Calculated properties

At the rev-vdW-DF2 level, the band of the umbrella of GeH3 bonded to Ge (2 modes per cell) at the reacting site after the step Ge2H6(g) → GeH3* + GeH3* (at neighbouring atoms of two dimers in one row (bare Ge and bare Ge)) on otherwise H-terminated Si(001)-2×1 (in-plane cell area of 2.4 nm²) (remark: not checked against measurements; the product may have lower forms) shows an IIR per cell (E ⊥ surface) of 180 km/mol.
According to rev-vdW-DF2, the band of the Si-O stretch of OH bonded to Si (the lower in wavenumber of 2 such; one mode per cell) at the reacting site after the step O-SiH2I* + H2O → O-SiH2(OH)* + HI (earlier: SiH2I2 binds at O-H and loses I as HI) on α-cristobalite SiO2(101) with 4.9 single silanols per nm² (1.6 nm² cell) (remark: not checked against measurements; the product may have lower forms) has an IIR per cell (E ⊥ surface) of 15 km/mol.